Calculated properties

We ran rev-vdW-DF2 on MoH2Cp2 adsorbed on Mo(110) precovered with 1.1 (Cp) per nm² (1.75 nm² cell) (remark: this method missed its lab check on clean surfaces; an adsorbate's ring lies on the surface, and has nearly left its metal; it may split as it lands; an adsorbed state may be short-lived) and found that its change in adsorption energy from the clean surface (positive if weaker) is 0.31 eV.
When a Zr atom (bonded to 4 Cl, and to 3 O of the surface) of intact adsorbed ZrCl4 on hydroxylated MgO(111), with 13.1 bridging OH per nm² (coverage 1.09 per nm²) is calculated with r2SCAN on r2SCAN+rVV10 geometries, the Bader charge of Zr (ground state) is 2.50 e, the Bader charge of Zr (with the core hole, counting its charge) is 2.42 e and the adsorbate's gain of Bader electrons with the core hole (which overstates the charge transfer) is 0.37.
We ran harmonic transition-state theory on RPBE//rev-vdW-DF2 on the elementary step H₂O* + Cl* ⟶ HCl* + OH* on Cl-precovered Rh(211) at 5.6 Cl per nm² (surface cell area 1.07 nm²) and found that its log10 of the forward rate constant in s⁻¹ (200 °C, per site at unit coverages) is -2.4, its log10 of the forward rate constant in s⁻¹ (300 °C, per site at unit coverages) is 0.2, its log10 of the forward rate constant in s⁻¹ (400 °C, per site at unit coverages) is 2.0 and its log10 of the backward rate constant in s⁻¹ (300 °C, per site at unit coverages) is 7.2.
We ran HSE06 ΔSCF on r2SCAN+rVV10 geometries on a C atom (bonded to H, 2 C and Ru; C-C 1.44 to 1.49 Å, C-Ru 2.22 Å; one of 2 alike) of intact adsorbed Ru(EtCp)2 on bare Ge(100) in the p(2×2) buckled-dimer reconstruction (surface concentration Γ = 0.78 nm⁻²) (remark: not checked against measurements; partly dissociated, with a bond stretched by over 18%) and found that its core-level C 1s binding-energy shift (relative to C bonded to H, 2 C and Ru in gaseous Ru(EtCp)2, the higher in binding energy of 2 such) is -0.92 eV.
When a 6-atom Ir cluster on hydroxylated α-Al2O3(0001), with 15.3 bridging OH per nm² (lowest form found, unreacted with the surface) is calculated with DFT (PBEsol) (remark: the same calculation in r2SCAN+rVV10 missed its lab check; the intact adatom is only metastable), the binding energy per atom against isolated adatoms (positive if bound) is 3.48 eV and the energy to detach one atom as an isolated adatom is 5.14 eV.
When the band of the antisymmetric Mo-Cl stretch of Cl bonded to Mo (one mode per cell) at the reacting site after the step O-MoCl4* + AlMe3 → O-MoMeCl3* + AlMe2Cl (earlier: MoCl5 binds at O-H and loses Cl as HCl) on α-cristobalite SiO2(101) with 4.9 single silanols per nm² (1.6 nm² cell) is calculated with DFT (PBEsol) (remark: not checked against measurements; the product may have lower forms; less sure, as it couples to atoms that were held), the infrared intensity (per cell, field normal to the surface) is 0.6 km/mol.
When Bi on Hf's site in HfSiO4 (I41/amd) (charge 0, spin 1/2, about D2d symmetry, nucleus: Hf with 8 O at 2.10 to 2.29 Å, 3.65 Å from the atom with the most spin, mean of 4 alike) is calculated with r2SCAN on HSE06 geometries, the net spin on the atom (in its Voronoi cell) is -0.002 electrons.
We ran DFT (r2SCAN) on a Ge3≡Ge• dangling bond near the GeO₂/Ge(001) interface (1.5 Å into the Ge from interface 2, total charge -1, reaction: Ge-H + H in a bond of the channel → bare Ge + H2) (remark: one path at one site in one model; the bonds that change differ from those named; may include a change elsewhere in the stack; an end point may not be fully relaxed; not checked against measurements) and found that its forward barrier is 1.22 eV.
When a complex of a C substitutional on O and a La substitutional on Zr (C_O–La_Zr) in HfZrO₄ (Pc, No. 7) (polar orthorhombic phase, alternating Hf/Zr (001) layers, charge state -1, O site coordinated by 2 Hf (2.13–2.25 Å) and 2 Zr (2.13–2.26 Å)) is calculated with DFT (r2SCAN), the Bader charge of O (mean over 2 atoms 2.4 Å from the defect's centre) is -1.33 e, the Bader charge of Hf (one atom 2.6 Å from the defect's centre) is 2.48 e, the Bader charge of Zr (one atom 2.6 Å from the defect's centre) is 2.49 e, the Bader charge of O (one atom 2.7 Å from the defect's centre) is -1.36 e, the Bader charge of O (one atom 2.8 Å from the defect's centre, the lower in value of 2 sorts there) is -1.31 e and the Bader charge of O (one atom 2.8 Å from the defect's centre, the higher in value of 2 sorts there) is -1.20 e.
When the reactant-complex minimum on the gas-phase potential energy surface for the oxidative addition Mo(C₆H₆)(CO)₂ + SiH₂Cl₂ → MoH(SiHCl₂)(C₆H₆)(CO)₂ (singlet state) is calculated with PW6B95-D3(BJ)//ωB97X-D3(BJ) (remark: not checked against measurements), the enthalpy at 298 K relative to the separated reactants is -75.9 kJ/mol.
When Ta in an interstitial position (Taᵢ) in GaN (net spin moment: 1 μB for charge +2, 0 μB for charge +1, metastable defect configuration for charge +2) is calculated with HISS (remark: the same atoms are lower as another defect; other motions may carry the capture; such barriers missed their lab check, and real ones can be far lower), the Marcus capture barrier (hole capture at charge +1) is 0.66 eV.
When Zn-doped InAlP₂ (P-4m2, 1.4×10²¹ cm⁻³, 12.5% of In sites substituted) (long-range-ordered alloy, regularly spaced neutral dopants, constrained to the pristine r2SCAN cell, no SO coupling) is calculated with TASK on r2SCAN geometries (remark: not checked against measurements), the shift of the valence band edge on doping (aligned at the host's cores) is 0.132 eV, the spectral weight kept by the valence band edge is 97 %, the share of the valence band edge on Zn is 4.1 %, the shift of the conduction band edge on doping (aligned at the host's cores) is 0.126 eV, the spectral weight kept by the conduction band edge is 100 % and the share of the conduction band edge on Zn is 2.7 %.
When an Au substitutional on Ti (Au_Ti) in tetragonal perovskite BaTiO₃ is calculated with DFT (r2SCAN) (remark: the perfect host is probably unstable at 0 K), the distance from the Au atom to its nearest neighbour, O (charge -3) is 2.20 Å and the displacement of the Au atom from the lattice site (charge -3) is 0.09 Å.
We ran binary-encounter-Bethe (BEB) theory on G0W0 levels//ωB97X-D3(BJ) on gaseous Al(NCO) (name: (isocyanato)aluminium) (remark: not checked against measurements) and found that its electron energy at the peak of the ionization cross section is 72 eV.
We ran r2SCAN+rVV10 on ClF₃(ads) on clean Pt(111) (molecular adsorption, coverage 0.94 nm⁻²) (remark: at best metastable, as a reacted form is lower in r2SCAN+rVV10) and found that its deformation energy of the surface is 0.00 eV, its deformation energy of the adsorbate is 0.01 eV, its interaction energy of the deformed adsorbate and surface is -0.46 eV, its nonlocal dispersion term of the adsorption energy is -0.29 eV, its zero-point energy change on adsorption is -0.01 eV and its highest harmonic wavenumber of the adsorbate is 640 cm-1.
When an O atom (bonded to 3 In and 1 Ga; 3.72 Å from the defect) at an O vacancy holding one H (charge -1; as H on metal; the missing O was bonded to 2 In and 2 Ga; nearest metals Ga at 2.3 Å, In at 2.3 Å, Ga at 2.5 Å, In at 2.7 Å and Ga at 2.8 Å) in amorphous In-Ga oxide (In:Ga = 1:1) is calculated with HSE06 on r2SCAN geometries (remark: such values missed their lab check; a learned potential made the glass; it may ionize in a larger cell; metals trap two of the electrons, and in HSE06 such forms are almost never as stable as charge +1), the quadrupole coupling C_Q of ¹⁷O is 2.42 MHz.